First-principles data

Crystal	Space group	System	Functional	Remark	Result
La-doped wurtzite GaN with La on 41.7% of cation sites	-	fully relaxed, single Ga$_{28}$La$_{20}$N$_{48}$ SQS	r2SCAN+rVV10	-	volume per cation site 29.98 Å³; c/a 1.589; u$_{avg}$ (wurtzite internal parameter) 0.3809
gaseous GaH(OiPr)⁻	-	singlet, anion of: hydrido(isopropoxo)gallium	ωB97X-D3(BJ)	-	zero-point energy 2.770 eV
IGZO	P2/m	Au incorporated on the Ga sublattice (AuGa), Ga and Zn ordered in rows, charge +1, spin 1/2, about Cs symmetry, nucleus: O with 1 Ga at 1.85 Å, 1 Au at 1.99 Å and 1 Zn at 2.04 Å, 3.42 Å from the atom with the most spin, mean of 2 alike	HSE06	the sign means little, as η is near 1	¹⁷O NQCC -7.45 MHz; EFG asymmetry parameter η 1
gas-phase dissociative electron attachment e⁻ + Ru(OMe) → Ru⁻ + OCH3	-	-	B2GP-PLYP-D3(BJ)//ωB97X-D3(BJ)	not checked against measurements; an atom's spin-orbit lowering may be too small	thermochemical threshold at 0 K 1.92 eV
N on O's site in amorphous In-Zn oxide (In:Zn = 1:1)	-	at an O site originally bonded to Zn at 1.97 Å, Zn at 1.98 Å, Zn at 2.02 Å, In at 2.21 Å, Fermi level at the conduction band minimum, against ½N2 and ½O2	HSE06	a learned potential made the glass; not checked against measurements, and a related check on crystals missed; one site in one model	E$_f$ (q = +1) 5.27 eV; E$_f$ (q = -1) 4.13 eV
amorphous In-Ga-Zn-O (In:Ga:Zn = 3:1:1)	-	O atom (bonded to 4 Zn; 3.09 Å from the defect) at an O vacancy holding two H (charge +2; as one H on metal and a hydroxyl; the missing O was bonded to 1 In and 3 Zn; nearest metals In at 2.0 Å, Zn at 2.1 Å, Zn at 2.3 Å, Zn at 2.8 Å and Zn at 3.1 Å)	LAK on r2SCAN geometries	such values missed their lab check; a learned potential made the glass; the sign means little, as η is near 1	NQCC C_Q for ¹⁷O 0.69 MHz
iridium	Fm$\bar{3}$m	(111)[11$\bar{2}$] shear at a constant hydrostatic pressure of 4 GPa, other stress components relaxed, stress and strain relative to the hydrostatic state	PBEsol	not checked against measurements; in r2SCAN an instability sets in before the peak	theoretical strength in shear τ$_{th}$ (first local maximum of the Cauchy stress) 21.4 GPa; shear strain (engineering) at peak stress 15.4 %
Si(001)-(2×1):H surface, apart from the reacting sites	-	reaction SiHCl3(g) → SiHCl2* + Cl* (dissociative adsorption) at the two atoms of one dimer (bare Si and bare Si), 2.36 nm² supercell	r2SCAN+rVV10	not checked against measurements	adsorption energy before reaction (negative if bound) -0.36 eV; energy of the product relative to the separated reactants -2.42 eV
α-cristobalite SiO$_2$(101) with 4.9 Q³ silanols/nm²	-	N atom (in a molecule with no bond to the surface; bonded to H, C and Si; accepting an H bond from O, donating an H bond to O; one of 2 alike) of intact adsorbed SiH2(NHtBu)2, coverage 0.61 × 10¹⁴ cm⁻²	HSE06 ΔSCF on r2SCAN+rVV10 geometries	not checked against measurements	core-level N 1s binding-energy shift (relative to N bonded to H, C and Si in gaseous SiH2(NHtBu)2) 0.64 eV
Si(001)-(2×1):H surface, apart from the reacting sites	-	reaction Si3H8(g) → SiH(SiH3)2* + H* (dissociative adsorption; SiH(SiH3)2 goes to the Ge atom and H to the Si atom) at the two atoms of one dimer (bare Si and bare Ge), 2.36 nm² supercell	transition-state theory on r2SCAN+rVV10	this method missed its lab check on barriers	log10 k$_{ads}$→TS (k in s⁻¹) at 800 °C 11.1; log10 k$_{ads}$→TS (k in s⁻¹) at 1000 °C 11.3
a shorted capacitor of wurtzite AlN (0001) between SrO-ended SrIrO3(001) electrodes	-	8 cation planes thick, cubic perovskite SrIrO3 strained to fit the film, abrupt single-domain model	RPBE on r2SCAN+rVV10 geometries	the same calculation in r2SCAN+rVV10 missed its lab check; an electrode reconstructed; carriers spilled into the film in r2SCAN+rVV10, so barriers and fields reflect a pinned band edge, not the interface; includes any change in the interface's bonding	electron barrier change ΔΦ$_n$ upon polarization switching (away from the electrode minus toward it) 2.83 eV
the aqueous oxidation of the Si-Ge bond of Si(OSiH3)3-GeH3 (a cluster model of SiGe under its native oxide) by HO2⁻	-	3 further explicit waters, etchant at 1 mol/L, multistep oxidation	LC-ωPBE-D3(BJ)/SMD//B3LYP-D4	this method missed its lab check; no saddle was found, so a constrained structure stands in for it	G$_{rel}$ of the 1st TS (forming Si–O bond, 25 °C, zero at separated reactants) 38.2 kJ/mol
an adlayer of CH3C on Al-terminated Al3Ta(110)	-	1.4 nm² cell	r2SCAN+rVV10//rev-vdW-DF2	not checked against measurements; the surface itself rearranges; at best metastable in rev-vdW-DF2; lies above a mixture of thinner and denser layers in rev-vdW-DF2	average formation energy per adsorbate at a coverage of 9.3 nm⁻², relative to gas-phase CH$_4$ and H$_2$ 2.90 eV
CH$_3$C(N)NCO* fragmentation step giving CH$_3$CN* + NCO* on an Cu(111) slab	-	-	optB88-vdW//rev-vdW-DF2	the same calculation in rev-vdW-DF2 missed its lab check	transition-state energy relative to the adsorbed reactant 0.53 eV
adlayer of Cp on Si-terminated NbSi$_2$(10$\bar{1}$2)	-	supercell area of 2.05 nm²	rev-vdW-DF2	-	work function for an areal density of 0.5 adsorbates per nm² 4.65 eV; mean atoms-in-molecules (Bader) net charge per adsorbate at 0.5 per square nanometre -0.64 e; work function for an areal density of 1.0 adsorbates per nm² 4.37 eV; mean atoms-in-molecules (Bader) net charge per adsorbate at 1.0 per square nanometre -0.65 e; work function for an areal density of 1.5 adsorbates per nm² 4.28 eV; mean atoms-in-molecules (Bader) net charge per adsorbate at 1.5 per square nanometre -0.63 e
clean GaAs(110) surface	-	reaction Be (adatom) + Ga (top layer) → Be (top layer) + Ga (adatom) (an adatom's exchange into the top layer), 1.35 nm² supercell	transition-state theory on HSE06-D3(BJ)//r2SCAN+rVV10	not checked against measurements	log10 of the rate coefficient for crossing the barrier, in s⁻¹, at 400 °C 10.4; log10 of the rate coefficient for crossing the barrier, in s⁻¹, at 550 °C 10.9; log10 of the rate coefficient for crossing the barrier, in s⁻¹, at 700 °C 11.2